DFT results

According to r2SCAN, dicobalt germanide in Pnma has a number of electrons in occupied 3d states per Co atom of 8.0, an occupied Co 3d band centre relative to E_F of -1.94 eV, a number of electrons in occupied 4s states per Ge atom of 1.4, an occupied Ge 4s band centre relative to E_F of -9.95 eV, a number of electrons in occupied 4p states per Ge atom of 3.1 and an occupied Ge 4p band centre relative to E_F of -4.67 eV.
At the r2SCAN level, YIr3P2 in C2/m shows a number of electrons in occupied 4d states per Y atom of 2.2, an occupied Y 4d band centre relative to E_F of -3.63 eV, a number of electrons in occupied 5d states per Ir atom of 7.9, an occupied Ir 5d band centre relative to E_F of -3.73 eV, a number of electrons in occupied 3p states per P atom of 3.5 and an occupied P 3p band centre relative to E_F of -5.94 eV.
At the r2SCAN level, Y2HfRh2 in P4/mbm shows a number of electrons in occupied 4d states per Y atom of 2.0, an occupied Y 4d band centre relative to E_F of -2.32 eV, a number of electrons in occupied 5d states per Hf atom of 2.8, an occupied Hf 5d band centre relative to E_F of -2.16 eV, a number of electrons in occupied 4d states per Rh atom of 8.4 and an occupied Rh 4d band centre relative to E_F of -2.75 eV.
At the r2SCAN+rVV10 level, RuBi4 in P4/nbm shows a number of electrons in occupied 4d states per Ru atom of 7.6, an occupied Ru 4d band centre relative to E_F of -2.00 eV, a number of electrons in occupied 6s states per Bi atom of 1.9, an occupied Bi 6s band centre relative to E_F of -10.98 eV, a number of electrons in occupied 6p states per Bi atom of 3.0 and an occupied Bi 6p band centre relative to E_F of -3.12 eV.
At the r2SCAN level, Sc4Rh2PdAg in R-3m shows a number of electrons in occupied 4d states per Ag atom of 9.7 and an occupied Ag 4d band centre relative to E_F of -5.74 eV.
At the r2SCAN level, CoNi2PdAl4 in R-3m shows a number of electrons in occupied 3p states per Al atom of 2.3 and an occupied Al 3p band centre relative to E_F of -4.45 eV.
According to r2SCAN, La4AlSnO in Cmcm has a number of electrons in occupied 5d states per La atom of 1.9, an occupied La 5d band centre relative to E_F of -1.90 eV, a number of electrons in occupied 4f states per La atom of 0.1, an occupied La 4f band centre relative to E_F of -2.02 eV, a number of electrons in occupied 3p states per Al atom of 2.2 and an occupied Al 3p band centre relative to E_F of -1.13 eV.
According to r2SCAN+rVV10, HgIn2SnI4 in C2/m has a number of electrons in occupied 5d states per Hg atom of 10, an occupied Hg 5d band center relative to the valence band maximum of -6.33 eV, a number of electrons in occupied 5s states per In atom of 1.9, an occupied In 5s band center relative to the valence band maximum of -3.48 eV, a number of electrons in occupied 5p states per In atom of 1.2 and a number of electrons in occupied 5s states per Sn atom of 2.0.
At the r2SCAN level, BaNi4Sb2 in R-3m shows a number of electrons in occupied 5p states per Sb atom of 4.0 and an occupied Sb 5p band centre relative to E_F of -3.78 eV.
According to r2SCAN, Sc3RuPt2Ga3 in P-62m has a number of electrons in occupied 4s states per Ga atom of 1.2, an occupied Ga 4s band centre relative to E_F of -6.76 eV, a number of electrons in occupied 4p states per Ga atom of 2.3 and an occupied Ga 4p band centre relative to E_F of -2.92 eV.
According to r2SCAN+rVV10, Na2CeGeSe4 in P2/m has a number of electrons in occupied 4p states per Se atom of 4.6 and an occupied Se 4p band center relative to the valence band maximum of -2.10 eV.
According to r2SCAN, neodymium iridate pyrochlore has a number of electrons in occupied 5d states per Nd atom of 1.2, an occupied Nd 5d band centre relative to E_F of -4.62 eV, a number of electrons in occupied 5d states per Ir atom of 6.7, an occupied Ir 5d band centre relative to E_F of -3.18 eV, a number of electrons in occupied 2p states per O atom of 4.9 and an occupied O 2p band centre relative to E_F of -4.33 eV.